formula & symmetry & case & functional & remark & formation energy for EF in the middle of the band gap [eV] \\
\hline
SrSF & #64 & substitutional oxygen on the fluorine site, Δμ at the growth limit of lowest defect ΔHf & r²SCAN with HSE06 band edges & further charges may be stable & 0.04 \\
Rb2Li2SiO4 & P-1 & Al on Si's site, in the growth that favours it most & r²SCAN with HSE06 band edges & - & -0.14 \\
NaRhZrO4 & Imma & Al on Zr's site, in the growth that favours it most & r²SCAN with HSE06 band edges & further charges may be stable & -0.38 \\
alpha-Zn2V2O7 & C2/c & Cl on O's site, site 8f at 0.22 0.42 0.11, in the growth that favours it most & r²SCAN with HSE06 band edges & further charges may be stable & 0.43 \\
Li₈Ta₂O₉ & #2 & substitutional chlorine on the oxygen site, 2i, frac. coords. 0.42 0.36 0.06, growth conditions minimizing the defect's E_form & r²SCAN with HSE06 band edges & further charges may be stable & 0.44 \\
V₂O₅ (vanadium pentoxide) & #62 & substitutional chromium on the vanadium site, 4c position, (x, y, z) = (0.37, 0.25, 0.02), μi fixed by equilibrium with the crystal's decomposition products & r²SCAN+rVV10 with HSE06 band edges & further charges may be stable & 0.87 \\
Sr₃Ta₆Si₄O₂₆ & #189 & substitutional tungsten on the tantalum site, Δμ at the growth limit of lowest defect ΔHf & r²SCAN with HSE06 band edges & further charges may be stable & -0.94 \\
Ba₂GaNbO₆ & #225 & niobium-on-gallium antisite, Δμ at the growth limit of lowest defect ΔHf & r²SCAN with HSE06 band edges & further charges may be stable & -1.77 \\
MgHf₂O₅ & #63 & substitutional aluminum on the hafnium site, Δμ at the growth limit of lowest defect ΔHf & r²SCAN with HSE06 band edges & further charges may be stable & 0.58 \\
Mg₃ZnO₄ & #65 & zinc-on-magnesium antisite, 2a position (0, 0, 0), optimal growth conditions for forming this defect & r²SCAN with HSE06 band edges & - & 0.17 \\
Ruddlesden-Popper barium orthostannate & #139 & substitutional chlorine on the oxygen site, Wyckoff position 4e (0, 0, 0.16), at the chemical potential limit most favorable to the defect & r²SCAN with HSE06 band edges & further charges may be stable & 0.99 \\
Pr₅Si₂O₈(SeO₃)₃F & #2 & oxygen-on-fluorine antisite, Δμ at the growth limit of lowest defect ΔHf & r²SCAN with HSE06 band edges & - & -0.32 \\